Simulation summary

Q: What does CHGNet 0.3.0 (machine-learned potential) give for Ga4InMgS8 (F-43m, No. 216)?
A: The volume is 21 Å³/atom.